Relaxed structures from a DFT study of interstitial O near the interface of amorphous Al2O3 on amorphous In3GaZn2O8

They can include metastable forms and reference structures, such as a clean host or a free molecule. Learned potentials proposed many of the starting structures, and made any amorphous part.

A periodic cell (Al52Ga10In30O159Zn20), relaxed in r2SCAN:
271
Lattice="11 0 0 0 11 0 0 0 26.1985" pbc="T T T"
O 7.54 9.456 0.246
O 0.377 10.135 0.198
In 8.297 3.509 0.312
In 2.534 3.744 0.59
O 5.573 7.122 0.612
Zn 6.915 0.211 0.826
Zn 3.586 0.36 0.761
Ga 5.734 5.228 1.042
O 9.27 5.181 0.976
O 5.963 3.172 1.143
In 3.495 7.447 1.094
In 9.403 9.155 1.102
O 1.347 7.776 1.181
O 3.852 5.205 1.4
In 0.114 6.069 1.424
Zn 0.038 2.48 1.582
O 9.173 2.259 1.696
O 3.284 9.694 1.72
O 3.288 2.056 1.894
Zn 1.346 9.758 1.948
O 1.043 4.004 2.27
O 5.836 0.109 2.442
O 9.42 7.508 2.409
O 0.85 0.831 2.544
O 8.833 10.565 2.563
O 6.535 5.61 2.746
Zn 8.46 5.728 2.66
In 5.314 2.125 2.792
O 3.959 7.263 3.156
Ga 2.329 1.573 3.444
Zn 4.086 5.178 3.391
Ga 10.318 0.143 3.483
Zn 8.847 2.76 3.507
In 4.294 9.486 3.542
O 0.557 6.536 3.615
O 0.214 9.473 3.602
O 7.149 1.984 3.931
O 9.427 4.531 4.001
Ga 10.166 7.75 4.112
In 7.257 10.711 4.148
O 3.551 0.408 4.249
O 4.685 3.533 4.206
O 6.148 8.934 4.21
In 0.627 4.452 4.309
Zn 2.314 7.138 4.257
In 6.39 6.887 4.536
O 10.022 1.536 4.599
O 2.634 5.307 4.812
O 1.757 2.596 4.864
O 8.514 7.146 5.012
O 2.944 8.742 5.177
Zn 1.166 9.498 5.324
In 6.314 2.896 5.617
O 8.833 10.178 5.561
O 6.829 5.004 5.674
O 10.829 8.119 5.882
Zn 4.3 0.522 6.024
O 6.341 0.51 5.981
In 8.934 5.034 6.04
In 3.152 3.888 6.148
O 5.137 6.943 6.244
O 0.08 4.843 6.314
In 9.124 1.061 6.454
Zn 1.172 1.575 6.469
O 4.525 2.385 6.61
O 8.136 2.976 6.745
In 8.85 8.432 6.829
O 1.246 10.652 6.812
Zn 0.368 6.582 7.048
In 3.861 8.281 7.077
Zn 5.833 5.496 7.301
O 10.632 1.848 7.544
O 9.342 6.461 7.641
O 4.281 10.332 7.601
O 2.11 2.841 7.673
O 1.758 7.786 7.836
O 7.125 8.771 7.959
In 6.397 10.784 8.002
O 4.152 4.722 8.056
Ga 0.897 9.494 8.163
O 8.315 0.574 8.368
In 3.968 2.556 8.679
In 7.745 2.797 8.838
O 10.14 9.199 8.754
O 5.915 1.711 8.939
O 6.807 4.85 8.906
In 0.363 3.048 9.011
Zn 8.626 5.626 9.237
O 4.332 8.044 9.172
O 9.445 3.88 9.643
Zn 2.258 7.556 9.78
In 6.499 8.121 9.838
O 1.756 9.7 9.797
In 3.889 10.13 9.827
O 3.19 1.114 9.993
In 4.779 5.228 10.029
In 9.261 0.107 10.13
O 1.802 3.769 10.299
Ga 10.119 8.098 10.314
O 6.017 10.147 10.254
O 10.798 1.436 10.424
O 8.47 7.234 10.38
O 0.494 6.943 10.564
Zn 1.423 0.459 10.662
O 4.6 3.272 10.698
O 7.95 1.719 10.854
Zn 5.962 1.791 10.961
O 3.173 6.351 11
O 5.979 6.513 11.149
Ga 2.93 2.759 11.489
O 9.871 9.575 11.488
In 9.315 2.97 11.769
In 1.399 5.354 11.751
O 3.678 9.474 11.929
Zn 7.86 6.413 12.134
O 2.054 1.318 12.313
O 10.866 4.08 12.415
In 4.434 7.411 12.352
Zn 5.567 10.285 12.416
O 8.007 4.534 12.546
O 5.368 1.136 12.65
O 2.872 4.152 12.691
O 6.147 8.537 12.79
Ga 9.937 9.005 13.281
O 10.006 1.519 13.36
O 8.679 7.661 13.413
Ga 0.83 1.442 13.643
In 2.482 9.492 13.634
O 0.633 8.384 13.675
O 3.302 7.536 14.02
Al 0.005 4.229 14.144
O 1.014 5.638 14.101
Ga 5.954 1.641 14.308
Al 7.71 4.269 14.265
O 5.811 4.535 14.349
O 7.601 2.486 14.521
O 4.978 3.353 14.55
Zn 3.2 4.269 14.48
In 7.133 8.563 14.597
O 1.321 10.948 14.579
O 6.521 10.639 14.714
O 1.013 2.912 14.753
O 9.442 9.97 14.81
Al 0.8 7.132 14.933
O 9.489 4.502 14.989
In 9.096 1.116 15.234
O 7.441 5.831 15.29
O 3.076 9.393 15.721
O 10.223 7.309 15.807
O 3.893 5.731 15.851
Al 5.7 5.667 15.921
Al 3.611 7.613 15.876
O 5.591 7.564 15.875
Al 9.06 5.99 15.964
O 5.254 1.414 16.083
O 1.864 6.96 16.304
Al 9.752 8.998 16.3
Al 1.826 10.52 16.282
O 2.915 3.53 16.391
Al 6.246 10.998 16.431
Al 1.196 2.665 16.572
O 8.047 8.507 16.599
O 10.367 2.112 16.696
Al 2.311 5.249 16.761
O 7.924 0.402 16.882
O 2.028 1.145 16.88
Al 4.569 2.885 16.855
O 0.279 9.738 16.953
O 5.768 4.217 17.077
O 0.596 4.356 17.086
O 5.518 9.73 17.375
Al 9.758 3.604 17.469
O 8.924 5.195 17.524
Al 6.514 8.129 17.482
O 8.012 2.955 17.87
O 3.847 7.748 17.87
O 6.688 6.399 18.037
Al 7.231 4.593 18.073
O 2.597 10.277 18.223
Al 4.09 9.399 18.34
Al 7.917 1.301 18.396
O 4.199 2.13 18.429
O 2.507 5.335 18.501
Al 2.57 1.179 18.678
Al 0.823 9.639 18.689
O 1.403 2.588 18.796
Al 2.699 6.995 18.97
O 6.44 0.618 19.131
Al 1.076 4.399 19.123
O 1.321 8.032 19.211
O 6.822 8.566 19.247
O 10.19 3.519 19.256
O 10.135 9.111 19.295
O 9.309 0.94 19.429
O 0.01 5.778 19.52
O 0.755 0.214 19.59
Al 10.884 1.869 19.572
Al 7.22 6.86 19.728
Al 5.058 1.593 19.913
O 7.505 4.761 19.888
Al 9.404 5.071 20.041
Al 10.652 7.471 19.964
O 8.915 6.849 20.14
O 4.523 9.391 20.14
Al 6.374 10.01 20.276
Al 9.474 10.383 20.28
O 3.364 0.915 20.362
O 3.441 6.811 20.553
O 5.903 2.868 20.927
O 1.838 4.324 20.902
O 5.934 6.429 20.902
O 7.959 10.235 21.08
O 0.436 1.925 21.302
Al 6.131 4.674 21.289
Al 4.818 7.799 21.3
O 5.56 0.396 21.379
Al 0.93 0.206 21.484
Al 3.789 10.527 21.469
Al 2.953 5.513 21.627
O 2.08 9.866 21.571
O 9.785 4.677 21.741
O 0.158 7.457 21.671
O 10.393 10.417 21.769
O 6.155 8.809 21.975
Al 1.392 3.109 22.099
Al 6.436 1.724 22.245
O 4.364 4.581 22.187
Al 1.715 8.176 22.412
Al 0.157 5.778 22.576
O 3.626 8.292 22.597
Al 7.569 9.529 22.648
O 8.13 2.168 22.68
O 7.166 4.796 22.817
O 1.933 6.33 22.803
Al 8.725 3.896 22.915
O 2.788 2.397 22.968
O 0.707 4.08 23.334
O 3.972 10.916 23.304
O 0.995 0.44 23.459
Al 4.138 3.411 23.499
O 8.99 8.87 23.481
Al 10.458 9.99 23.46
O 7.038 -0.001 23.63
O 5.58 2.381 23.672
Al 2.642 0.873 23.883
O 0.761 8.823 23.886
O 10.112 5.958 23.991
O 5.011 6.407 24.079
Al 8.362 1.248 24.229
Al 6.557 5.723 24.226
Al 4.125 7.862 24.214
Al 5.385 10.746 24.364
Al 9.289 7.382 24.478
O 9.798 0.295 24.582
O 9.294 3.478 24.559
O 7.575 7.07 24.836
O 5.365 9.049 24.826
Al 10.982 4.084 24.92
O 4 3.392 25.276
Al 0.495 0.707 25.353
O 2.807 8.036 25.356
O 2.323 0.742 25.568
Al 5.665 2.574 25.59
O 6.577 4.566 25.567
O 7.434 1.754 25.65
Al 1.018 8.451 25.65
O 5.166 0.741 25.822
O 0.391 2.455 25.82
Al 6.547 8.167 25.819
O 10.248 7.854 25.869
O 1.047 5.042 25.98

A periodic cell (Al52Ga10In30O159Zn20), relaxed in r2SCAN:
271
Lattice="11 0 0 0 11 0 0 0 26.1985" pbc="T T T"
O 7.535 9.475 0.243
O 0.333 10.064 0.207
In 8.229 3.527 0.402
In 2.537 3.735 0.65
O 5.533 7.154 0.624
Zn 6.968 0.247 0.833
Zn 3.604 0.329 0.777
O 9.205 5.188 1.031
Ga 5.717 5.264 1.058
In 3.454 7.441 1.101
In 9.388 9.105 1.088
O 5.957 3.19 1.157
O 1.304 7.723 1.167
O 3.837 5.21 1.412
In 0.075 6.018 1.439
Zn 0.03 2.41 1.64
O 9.163 2.247 1.71
O 3.259 9.664 1.727
O 3.274 2.035 1.901
Zn 1.324 9.722 1.961
O 1.016 3.967 2.29
O 5.835 0.107 2.418
O 9.404 7.494 2.417
O 8.827 10.545 2.537
O 0.839 0.77 2.563
Zn 8.434 5.722 2.744
In 5.306 2.115 2.797
O 6.5 5.626 2.769
O 3.922 7.249 3.159
Zn 4.101 5.186 3.415
Ga 10.285 0.08 3.525
Ga 2.311 1.542 3.452
Zn 8.853 2.759 3.529
O 0.532 6.497 3.617
O 0.205 9.424 3.613
In 4.272 9.454 3.55
O 7.149 1.984 3.911
O 9.41 4.521 4.059
Ga 10.156 7.72 4.121
In 7.242 10.697 4.127
O 3.55 0.387 4.232
O 4.686 3.527 4.208
O 6.132 8.916 4.208
In 0.607 4.426 4.349
Zn 2.282 7.109 4.262
O 10.049 1.536 4.58
In 6.38 6.879 4.591
O 2.616 5.284 4.812
O 1.762 2.574 4.873
O 8.508 7.116 5.023
O 2.913 8.719 5.165
Zn 1.136 9.464 5.348
O 8.875 10.171 5.484
In 6.316 2.877 5.615
O 6.824 4.99 5.702
O 6.319 0.517 5.929
O 10.814 8.077 5.896
Zn 4.271 0.523 6.01
In 8.925 5.014 6.136
In 3.162 3.89 6.159
O 5.08 6.889 6.258
In 9.151 1.05 6.426
O 0.074 4.822 6.36
Zn 1.198 1.55 6.478
O 4.52 2.378 6.614
O 8.148 2.952 6.731
In 8.862 8.404 6.819
O 1.297 10.627 6.817
Zn 0.308 6.56 7.136
In 3.831 8.283 7.055
Zn 5.842 5.47 7.334
O 10.661 1.772 7.562
O 4.261 10.329 7.565
O 2.112 2.841 7.678
O 7.05 8.772 7.744
O 9.306 6.431 7.752
O 1.732 7.775 7.841
In 6.372 10.807 7.946
O 4.149 4.703 8.075
Ga 0.943 9.505 8.195
O 8.309 0.529 8.287
In 3.968 2.551 8.694
In 7.772 2.774 8.829
O 10.172 9.242 8.763
O 5.927 1.728 8.914
O 6.815 4.82 8.935
In 0.397 3.031 9.004
O 4.264 8.057 9.145
O 9.485 3.78 9.608
Zn 8.598 5.578 9.56
In 6.448 8.133 9.611
Zn 2.249 7.496 9.76
O 1.787 9.67 9.842
In 3.919 10.135 9.836
In 9.3 0.014 10.014
O 3.204 1.09 9.972
In 4.795 5.18 10.044
O 6.034 10.146 10.121
O 1.852 3.741 10.33
O 8.41 7.475 10.283
Ga 10.145 8.105 10.32
O 10.821 1.37 10.394
O 0.472 6.896 10.536
Zn 1.462 0.448 10.684
O 4.627 3.238 10.735
O 7.983 1.56 10.795
Zn 5.997 1.671 10.92
O 3.15 6.316 11.022
O 5.905 6.623 11.006
O 9.948 9.58 11.506
Ga 2.976 2.777 11.555
In 9.448 2.694 11.713
In 1.384 5.312 11.775
O 8.447 5.327 11.79
O 3.779 9.558 12
Zn 7.663 7.052 12.121
O 2.111 1.308 12.324
In 4.433 7.493 12.251
O 10.938 3.867 12.374
O 7.911 4.108 12.438
O 5.383 1.191 12.667
Zn 5.592 10.301 12.742
O 2.888 4.117 12.833
O 6.256 8.459 12.787
O 10.064 1.308 13.326
Ga 9.995 9.135 13.319
Ga 0.876 1.461 13.638
O 8.761 7.775 13.56
O 0.671 8.466 13.743
In 2.522 9.52 13.669
O 0.833 5.719 13.906
O 3.417 7.561 14.001
Al 10.955 4.234 14.067
Ga 5.908 2.037 14.189
O 5.711 3.894 14.167
Al 7.569 4.193 14.241
Zn 3.886 4.518 14.323
O 7.705 2.409 14.519
O 1.4 10.998 14.617
In 7.172 8.576 14.678
O 6.348 10.491 14.67
O 0.914 2.923 14.751
O 9.4 4.555 14.834
Al 0.754 7.116 14.893
O 9.475 9.994 14.903
In 9.154 1.094 15.249
O 7.277 5.729 15.269
O 10.223 7.258 15.845
Al 3.652 7.643 15.848
O 3.1 9.398 15.752
O 5.222 1.589 15.914
O 4.072 5.777 15.879
Al 8.984 5.968 15.865
O 5.637 7.702 15.97
O 1.926 6.873 16.167
Al 6.13 0.09 16.298
O 3.003 3.543 16.29
Al 9.806 8.96 16.341
Al 1.856 10.54 16.312
Al 5.795 5.87 16.36
Al 1.224 2.671 16.503
O 10.387 2.087 16.708
Al 2.383 5.207 16.693
O 8.108 8.502 16.678
O 7.804 0.422 16.812
O 2.047 1.173 16.917
Al 4.538 2.888 16.951
O 0.323 9.721 16.969
O 0.639 4.328 17.068
O 5.756 4.192 17.182
O 8.879 5.137 17.428
O 5.502 9.864 17.407
Al 9.775 3.574 17.459
Al 6.548 8.29 17.515
O 8.037 2.891 17.882
O 3.844 7.762 17.87
O 6.64 6.413 17.957
Al 7.269 4.476 18.099
O 2.598 10.286 18.238
Al 4.088 9.418 18.35
Al 7.901 1.232 18.372
O 4.212 2.068 18.463
O 2.545 5.328 18.451
Al 2.542 1.171 18.736
Al 0.843 9.643 18.707
O 1.423 2.603 18.86
Al 2.709 6.981 18.968
Al 1.103 4.401 19.093
O 6.455 0.618 19.191
O 10.183 3.515 19.229
O 1.328 8.019 19.187
O 6.804 8.556 19.27
O 10.15 9.114 19.294
O 9.322 0.899 19.385
O 0.018 5.776 19.453
O 0.782 0.231 19.592
Al 10.879 1.872 19.575
Al 7.202 6.822 19.7
O 7.5 4.782 19.862
Al 10.655 7.461 19.925
Al 5.069 1.58 19.979
Al 9.424 5.064 20.005
O 8.913 6.837 20.057
O 4.513 9.392 20.151
Al 6.358 10.021 20.307
Al 9.464 10.37 20.284
O 3.348 0.921 20.413
O 3.417 6.805 20.568
O 1.811 4.353 20.922
O 5.913 6.42 20.877
O 5.907 2.871 20.972
O 7.952 10.232 21.085
O 0.409 1.926 21.314
Al 6.111 4.669 21.33
Al 4.807 7.798 21.31
O 5.551 0.4 21.407
Al 0.927 0.213 21.5
Al 3.775 10.518 21.494
O 0.137 7.444 21.641
O 2.059 9.853 21.563
O 9.823 4.654 21.671
Al 2.923 5.528 21.668
O 10.387 10.419 21.764
O 6.141 8.816 21.986
Al 1.351 3.125 22.106
O 4.34 4.593 22.213
Al 6.482 1.712 22.312
Al 1.68 8.18 22.409
Al 0.097 5.778 22.563
O 3.6 8.295 22.596
O 8.146 2.297 22.703
Al 7.531 9.592 22.673
O 7.159 4.869 22.837
O 1.873 6.33 22.837
O 2.741 2.424 23.008
Al 8.787 4.091 22.995
O 3.958 10.929 23.309
O 0.63 4.069 23.361
O 0.993 0.43 23.455
Al 4.115 3.417 23.523
O 8.945 8.904 23.491
Al 10.415 10.002 23.458
O 7.011 0.095 23.591
O 5.562 2.407 23.695
O 9.8 5.9 23.801
Al 2.63 0.875 23.898
O 0.712 8.814 23.875
O 4.958 6.432 24.083
Al 6.508 5.763 24.246
Al 4.099 7.903 24.223
Al 8.497 1.484 24.272
Al 9.2 7.384 24.442
Al 5.386 10.797 24.366
O 9.802 0.324 24.587
O 9.312 3.364 24.614
O 5.34 9.093 24.83
O 7.505 7.114 24.855
Al 0.037 3.856 24.984
O 3.97 3.389 25.302
Al 0.508 0.61 25.377
O 2.771 8.037 25.354
O 2.326 0.627 25.573
Al 5.648 2.583 25.603
O 6.552 4.602 25.581
Al 0.978 8.404 25.638
O 7.428 1.785 25.667
O 5.158 0.766 25.835
O 10.22 7.773 25.817
Al 6.503 8.211 25.844
O 0.434 2.336 25.875
O 0.983 4.959 25.987

A periodic cell (Al52Ga10In30O159Zn20, charge +2), relaxed in r2SCAN:
271
Lattice="11 0 0 0 11 0 0 0 26.1985" pbc="T T T"
O 7.527 9.473 0.238
O 0.328 10.067 0.197
In 8.238 3.521 0.362
In 2.538 3.724 0.648
O 5.538 7.148 0.644
Zn 6.937 0.239 0.805
Zn 3.6 0.329 0.766
O 9.222 5.158 1.038
In 9.394 9.126 1.044
Ga 5.71 5.25 1.051
In 3.457 7.437 1.095
O 5.956 3.185 1.161
O 1.312 7.735 1.164
O 3.834 5.201 1.428
In 0.077 6.038 1.399
Zn 0.045 2.385 1.623
O 9.171 2.253 1.7
O 3.262 9.665 1.72
O 3.282 2.024 1.919
Zn 1.328 9.717 1.942
O 1.032 3.926 2.29
O 5.838 0.112 2.418
O 9.409 7.497 2.365
O 8.83 10.563 2.507
O 0.849 0.756 2.569
Zn 8.444 5.726 2.723
In 5.303 2.12 2.799
O 6.511 5.597 2.759
O 3.918 7.249 3.164
Zn 4.061 5.168 3.419
Ga 10.288 0.066 3.504
Ga 2.319 1.519 3.461
Zn 8.84 2.736 3.507
In 4.249 9.449 3.545
O 0.532 6.478 3.588
O 0.204 9.411 3.598
O 7.139 1.978 3.938
O 9.405 4.491 4.035
Ga 10.169 7.715 4.059
In 7.234 10.69 4.084
O 4.671 3.519 4.245
O 6.106 8.932 4.235
O 3.574 0.382 4.254
In 0.604 4.406 4.318
Zn 2.279 7.095 4.261
In 6.352 6.88 4.494
O 10.058 1.525 4.569
O 2.585 5.254 4.815
O 1.755 2.532 4.901
O 8.495 7.081 4.936
O 2.849 8.74 5.163
Zn 1.086 9.481 5.358
O 8.893 10.136 5.404
In 6.311 2.871 5.639
O 6.813 4.993 5.714
O 10.798 8.049 5.857
Zn 4.343 0.467 6.01
O 6.401 0.49 5.986
O 4.904 6.845 6.041
In 3.158 3.817 6.122
In 8.924 4.997 6.069
O 0.075 4.787 6.339
In 9.129 0.99 6.36
Zn 1.125 1.568 6.506
O 4.529 2.318 6.631
O 8.135 2.931 6.749
In 8.838 8.364 6.705
O 1.058 10.644 6.85
In 3.789 8.248 7.023
Zn 0.333 6.537 7.064
Zn 5.702 5.565 7.197
O 10.553 1.933 7.535
O 4.27 10.268 7.563
O 2.118 2.786 7.72
O 9.333 6.425 7.658
O 7.06 8.666 7.662
O 1.703 7.759 7.838
O 4.153 4.65 8.037
In 6.412 10.681 7.967
Ga 0.907 9.459 8.227
O 8.405 0.376 8.272
In 4.042 2.509 8.689
In 8.028 2.458 8.804
O 6.054 1.737 8.947
O 6.611 5.679 8.863
O 10.166 9.142 8.857
In 0.418 3.087 9.011
O 4.25 7.893 9.091
Zn 8.576 5.566 9.271
In 6.482 7.839 9.493
O 9.429 3.82 9.572
Zn 2.231 7.471 9.771
O 1.828 9.669 9.828
In 3.983 10.031 9.84
O 3.336 1.039 9.981
In 4.701 5.307 10.014
O 6.091 9.917 10.014
In 9.36 10.865 10.061
O 10.842 1.341 10.343
O 1.788 3.749 10.419
O 8.456 7.212 10.405
Ga 10.13 7.979 10.382
Zn 1.552 0.482 10.633
O 0.499 6.829 10.571
O 4.631 3.313 10.684
O 8.063 1.442 10.814
Zn 6.046 1.787 10.934
O 3.128 6.346 11.085
O 5.886 6.571 11.2
Ga 3.021 2.816 11.57
O 9.906 9.458 11.558
O 7.76 4.103 11.71
In 9.522 2.562 11.753
In 1.376 5.321 11.873
O 3.804 9.558 12.023
Zn 7.599 7.004 12.189
O 2.121 1.35 12.294
In 4.456 7.497 12.342
O 10.678 4.056 12.431
O 5.431 1.227 12.642
O 7.67 4.966 12.741
Zn 5.593 10.33 12.774
O 2.908 4.122 12.868
O 6.284 8.518 12.852
O 10.124 1.244 13.327
Ga 9.971 9.033 13.363
O 8.741 7.648 13.608
Ga 0.935 1.44 13.66
In 2.514 9.488 13.682
O 0.663 8.428 13.768
O 0.844 5.692 13.994
O 3.385 7.545 14.041
Ga 5.966 2.004 14.204
Al 10.894 4.249 14.155
O 5.722 3.866 14.263
O 7.787 2.442 14.395
Zn 3.881 4.487 14.398
Al 7.534 4.229 14.458
O 1.422 10.978 14.617
O 0.898 2.922 14.733
In 7.186 8.625 14.728
O 6.365 10.567 14.688
O 9.422 9.948 14.904
O 9.373 4.56 15.002
Al 0.76 7.113 14.955
In 9.175 1.085 15.254
O 7.261 5.74 15.43
O 3.125 9.415 15.754
O 5.266 1.627 15.935
O 4.065 5.798 15.915
O 10.233 7.282 15.899
Al 3.655 7.664 15.891
Al 8.963 6.037 15.996
O 5.636 7.732 16.001
O 1.93 6.906 16.223
Al 6.137 0.119 16.34
O 3.009 3.563 16.269
Al 1.884 10.549 16.326
Al 9.809 8.979 16.393
Al 1.223 2.683 16.508
Al 5.76 5.911 16.459
O 10.387 2.107 16.698
Al 2.37 5.223 16.709
O 8.113 8.48 16.71
O 7.829 0.439 16.813
O 2.063 1.192 16.896
Al 4.54 2.914 16.967
O 0.635 4.354 17.032
O 0.329 9.756 16.963
O 5.737 4.221 17.248
Al 9.783 3.613 17.444
O 5.509 9.885 17.429
O 8.897 5.196 17.552
Al 6.544 8.311 17.555
O 8.04 2.925 17.841
O 3.853 7.782 17.888
O 6.619 6.446 18.02
Al 7.265 4.498 18.148
O 2.601 10.302 18.224
Al 7.912 1.27 18.373
Al 4.09 9.438 18.371
O 4.202 2.077 18.458
O 2.542 5.334 18.461
Al 2.541 1.185 18.732
Al 0.845 9.665 18.706
O 1.421 2.62 18.823
Al 2.704 6.994 18.972
Al 1.111 4.408 19.122
O 6.461 0.657 19.182
O 10.194 3.531 19.218
O 1.326 8.04 19.186
O 6.818 8.592 19.298
O 10.142 9.134 19.268
O 9.327 0.921 19.38
O 0.034 5.793 19.473
O 0.792 0.252 19.579
Al 10.883 1.888 19.568
Al 7.207 6.859 19.744
O 7.5 4.793 19.9
Al 10.656 7.483 19.919
Al 5.064 1.607 19.975
Al 9.424 5.079 19.995
O 8.922 6.857 20.071
O 4.515 9.415 20.16
Al 6.361 10.055 20.323
Al 9.459 10.387 20.276
O 3.345 0.943 20.41
O 3.421 6.819 20.565
O 1.824 4.348 20.918
O 5.918 6.447 20.91
O 5.895 2.897 20.967
O 7.956 10.263 21.097
O 0.417 1.938 21.303
Al 6.112 4.689 21.342
Al 4.804 7.82 21.319
O 5.553 0.428 21.404
Al 0.934 0.225 21.493
Al 3.778 10.547 21.492
O 0.141 7.461 21.638
O 2.07 9.867 21.558
O 9.824 4.657 21.663
Al 2.931 5.534 21.657
O 10.401 10.414 21.745
O 6.134 8.848 21.996
Al 1.36 3.126 22.108
O 4.341 4.611 22.223
Al 6.473 1.746 22.3
Al 1.693 8.201 22.409
Al 0.088 5.772 22.559
O 3.596 8.287 22.606
O 8.142 2.294 22.697
Al 7.538 9.599 22.677
O 7.162 4.868 22.844
O 1.858 6.338 22.809
O 2.749 2.43 23.01
Al 8.787 4.08 22.985
O 3.963 10.934 23.306
O 0.995 0.443 23.446
O 0.638 4.077 23.357
Al 10.418 10 23.441
Al 4.115 3.43 23.529
O 8.952 8.899 23.48
O 7.023 0.094 23.608
O 5.563 2.419 23.696
O 9.804 5.903 23.797
Al 2.634 0.881 23.896
O 0.722 8.826 23.868
O 4.961 6.426 24.112
Al 4.103 7.898 24.229
Al 8.463 1.438 24.251
Al 6.514 5.76 24.25
Al 9.202 7.383 24.434
Al 5.387 10.79 24.362
O 9.799 0.314 24.573
O 9.315 3.374 24.608
O 5.336 9.09 24.839
O 7.511 7.11 24.864
Al 0.038 3.855 24.975
O 3.971 3.389 25.31
Al 0.503 0.611 25.354
O 2.769 8.027 25.351
O 2.322 0.628 25.57
Al 5.646 2.582 25.602
O 6.554 4.596 25.585
Al 0.986 8.408 25.626
O 7.427 1.781 25.665
O 5.158 0.763 25.832
O 10.235 7.761 25.806
Al 6.499 8.202 25.846
O 0.429 2.332 25.867
O 0.988 4.952 25.988
